DFT results

* CaLuAlO₄ (space group Pnma, no. 62), configurationally random alloy: DFT (r2SCAN) ΔE_mix 74.6 meV per atom, regular-solution interaction parameter 1.045 eV per shared site, density 6.43 g/cc, volume in excess of the Vegard's law prediction 1.2 %